crystal & case & functional & remark & energy relative to the average of the two neighboring charge states (positive if this form is never stable) [eV] \\
\hline
amorphous In-Ga-Zn oxide (In:Ga:Zn = 1:3:2) & O vacancy holding one H (charge 0; as H on metal; the missing O was bonded to 1 In and 2 Ga; nearest metals Ga at 1.6 Å, Ga at 1.9 Å, In at 2.5 Å, Zn at 3.3 Å and In at 3.5 Å) & HSE06 & not checked against measurements; a learned potential made the glass; it may ionize in a larger cell & 0.87 \\